| crystal | space group | case | functional | result | measured |
|---|---|---|---|---|---|
| MnPd₄Ni₃ | I4/mmm, no. 139 | - | PET-OMat-S (machine-learned potential) | C44 96.41 GPa; ω_max(Γ) of the simulation cell 237.8 1/cm; ν (Hill average) 0.321; polycrystalline longitudinal elastic wave velocity vl 4.862 km/s; transverse sound velocity vt of the polycrystalline aggregate 2.495 km/s; Debye temperature (elastic) 349.0 K | - |
| FrKAgAuTe₂ | P3̄m1, no. 164 | superlattice, 2/2 stacking | DFT-r2SCAN | C44 11.89 GPa; ν (Hill average) 0.266; polycrystalline longitudinal elastic wave velocity vl 2.756 km/s; transverse sound velocity vt of the polycrystalline aggregate 1.555 km/s; Debye temperature (elastic) 157.5 K | - |
| CdInBiSe | R3m, no. 160 | - | PET-OMat-S (machine-learned potential) | C44 12.85 GPa; ω_max(Γ) of the simulation cell 169.2 1/cm; ν (Hill average) 0.311; polycrystalline longitudinal elastic wave velocity vl 2.969 km/s; transverse sound velocity vt of the polycrystalline aggregate 1.555 km/s; Debye temperature (elastic) 157.9 K | - |
| BaInSnH | P3m1, no. 156 | - | SevenNet-l3i5 (machine-learned potential) | C44 14.30 GPa; ω_max(Γ) of the simulation cell 1063 1/cm; ν (Hill average) 0.326; polycrystalline longitudinal elastic wave velocity vl 2.997 km/s; transverse sound velocity vt of the polycrystalline aggregate 1.522 km/s; Debye temperature (elastic) 167.9 K | - |
| MgCdSc4O2 | R-3m | 1 + 1 superlattice | SevenNet-l3i5 (machine-learned potential) | C44 50.28 GPa; ν (Hill average) 0.323; polycrystalline longitudinal elastic wave velocity vl 6.657 km/s; transverse sound velocity vt of the polycrystalline aggregate 3.408 km/s; Debye temperature (elastic) 441.4 K | - |
| Zr2Cu2SnSiP2 | P-4m2 | - | PET-MAD-S 1.6 (machine-learned potential) | C44 73.69 GPa; ω_max(Γ) of the simulation cell 339.5 1/cm; ν (Hill average) 0.252; polycrystalline longitudinal elastic wave velocity vl 5.853 km/s; transverse sound velocity vt of the polycrystalline aggregate 3.371 km/s; Debye temperature (elastic) 438.9 K | - |
| wurtzite CdTe | P63mc | - | DFT-r2SCAN | C44 11.39 GPa; ν (Hill average) 0.348; polycrystalline longitudinal elastic wave velocity vl 3.224 km/s; transverse sound velocity vt of the polycrystalline aggregate 1.556 km/s; Debye temperature (elastic) 158.8 K | CdTe (F-43m): Poisson's ratio = 0.4, Debye temperature = 160 K (calorimetric, limit T to 0 K); CdTe (zincblende, F-43m): longitudinal speed of sound = 3.4 km/s (300 K), transverse speed of sound = 1.7 km/s (300 K) |
| wurtzite GeC | P6₃mc, no. 186 | - | MACE-MPA-0 (machine-learned potential) | C44 86.41 GPa; ν (Hill average) 0.244; estimated Vickers hardness (empirical correlation) 16.46 GPa; polycrystalline longitudinal elastic wave velocity vl 7.547 km/s; transverse sound velocity vt of the polycrystalline aggregate 4.389 km/s; Debye temperature (elastic) 626.1 K | - |
| NbMo₄ | I4/m, no. 87 | - | SevenNet-0 (machine-learned potential) | C44 26.63 GPa; ω_max(Γ) of the simulation cell 189.5 1/cm; ν (Hill average) 0.433; polycrystalline longitudinal elastic wave velocity vl 5.320 km/s; transverse sound velocity vt of the polycrystalline aggregate 1.827 km/s; Debye temperature (elastic) 243.6 K | Nb0.2Mo0.8 (alloy, bcc, Im-3m): Debye temperature = 461 K (calorimetric) |
| HgCu₂SbSe₄ | I4̄2m, no. 121 | - | PET-MAD-S 1.6 (machine-learned potential) | C44 2.85 GPa; ω_max(Γ) of the simulation cell 188.2 1/cm; ν (Hill average) 0.443; polycrystalline longitudinal elastic wave velocity vl 3.205 km/s; transverse sound velocity vt of the polycrystalline aggregate 1.026 km/s; Debye temperature (elastic) 118.3 K | - |
| BaSrZn₂Si₂ | P4mm, no. 99 | - | PET-OMAD-S (machine-learned potential) | C44 26.54 GPa; ω_max(Γ) of the simulation cell 254.2 1/cm; ν (Hill average) 0.241; polycrystalline longitudinal elastic wave velocity vl 3.957 km/s; transverse sound velocity vt of the polycrystalline aggregate 2.312 km/s; Debye temperature (elastic) 266.6 K | - |
| TaAu4Ag | P4/mmm | - | PET-MAD-S 1.6 (machine-learned potential) | C44 41.90 GPa; ω_max(Γ) of the simulation cell 160.3 1/cm; ν (Hill average) 0.374; polycrystalline longitudinal elastic wave velocity vl 3.198 km/s; transverse sound velocity vt of the polycrystalline aggregate 1.432 km/s; Debye temperature (elastic) 184.9 K | - |
| Ta₂V₂GeSi | P4mm, no. 99 | - | SevenNet-0 (machine-learned potential) | C44 55.52 GPa; ν (Hill average) 0.424 | - |
| Ta2WFe | P4/mmm | - | MACE-MPA-0 (machine-learned potential) | C44 76.38 GPa; ω_max(Γ) of the simulation cell 254.5 1/cm; ν (Hill average) 0.343; polycrystalline longitudinal elastic wave velocity vl 5.123 km/s; transverse sound velocity vt of the polycrystalline aggregate 2.506 km/s; Debye temperature (elastic) 333.8 K | - |
| Ni₂Pd₂GeSi | P4/mmm, no. 123 | superlattice, 2/2 stacking | MACE-MPA-0 (machine-learned potential) | C44 37.96 GPa; ν (Hill average) 0.367; polycrystalline longitudinal elastic wave velocity vl 4.922 km/s; transverse sound velocity vt of the polycrystalline aggregate 2.258 km/s; Debye temperature (elastic) 309.1 K | - |
| δ-AuSn | P6₃/mmc, no. 194 | - | PET-OMAD-S (machine-learned potential) | C44 26.37 GPa; ν (Hill average) 0.362; polycrystalline longitudinal elastic wave velocity vl 3.194 km/s; transverse sound velocity vt of the polycrystalline aggregate 1.486 km/s; Debye temperature (elastic) 176.5 K | Poisson's ratio = 0.3 (δ, bulk specimen, resonance) |
| NpAlGa | P6/mmm, no. 191 | superlattice, 1/1 stacking | MACE-MPA-0 (machine-learned potential) | C44 71.60 GPa; ν (Hill average) 0.263; polycrystalline longitudinal elastic wave velocity vl 3.541 km/s; transverse sound velocity vt of the polycrystalline aggregate 2.008 km/s; Debye temperature (elastic) 249.6 K | - |
| tetragonal Pt₂Si | - | - | PET-OMat-S (machine-learned potential) | C44 54.15 GPa; ν (Hill average) 0.369; polycrystalline longitudinal elastic wave velocity vl 4.394 km/s; transverse sound velocity vt of the polycrystalline aggregate 2.002 km/s; Debye temperature (elastic) 268.1 K | - |
| wurtzite InP | P6₃mc, no. 186 | - | GFN1-xTB (tight binding) | C44 20.36 GPa; ν (Hill average) 0.332; estimated Vickers hardness (empirical correlation) 3.866 GPa; polycrystalline longitudinal elastic wave velocity vl 4.739 km/s; transverse sound velocity vt of the polycrystalline aggregate 2.377 km/s; Debye temperature (elastic) 265.5 K | InP (F-43m): Poisson's ratio = 0.36, microindentation hardness = 4.1 GPa, transverse speed of sound = 3.1 km/s; InP (zincblende, F-43m): longitudinal speed of sound = 5.13 km/s (300 K), Debye temperature = 420 K (273 K, calorimetric) |
| Cd4CoCu3 | P4/mmm | - | PET-OMat-S (machine-learned potential) | C44 60.66 GPa; ω_max(Γ) of the simulation cell 184.1 1/cm; ν (Hill average) 0.370; polycrystalline longitudinal elastic wave velocity vl 3.695 km/s; transverse sound velocity vt of the polycrystalline aggregate 1.677 km/s; Debye temperature (elastic) 223.0 K | - |
| ZnGa₂Se₂S₂ | P4̄2m, no. 111 | superlattice, 2/2 stacking | PET-OMAD-S (machine-learned potential) | C44 37.07 GPa; ν (Hill average) 0.256; polycrystalline longitudinal elastic wave velocity vl 4.362 km/s; transverse sound velocity vt of the polycrystalline aggregate 2.500 km/s; Debye temperature (elastic) 296.0 K | - |
| MnFeAl₄ | P4/mmm, no. 123 | - | PET-OMat-S (machine-learned potential) | C44 143.5 GPa; ν (Hill average) 0.281; polycrystalline longitudinal elastic wave velocity vl 7.098 km/s; transverse sound velocity vt of the polycrystalline aggregate 3.916 km/s; Debye temperature (elastic) 551.9 K | - |
| SrCaMg₂Cu₄ | P4/mmm, no. 123 | superlattice, 1/1 stacking | PET-OMat-S (machine-learned potential) | C44 22.71 GPa; ν (Hill average) 0.291; polycrystalline longitudinal elastic wave velocity vl 4.130 km/s; transverse sound velocity vt of the polycrystalline aggregate 2.243 km/s; Debye temperature (elastic) 274.9 K | - |
| Pt₃Rh₃Mg₄In₂ | P4/mmm, no. 123 | superlattice, 1/1 stacking | DFT-PBEsol | C44 93.42 GPa; ν (Hill average) 0.312; polycrystalline longitudinal elastic wave velocity vl 4.536 km/s; transverse sound velocity vt of the polycrystalline aggregate 2.369 km/s; Debye temperature (elastic) 316.1 K | - |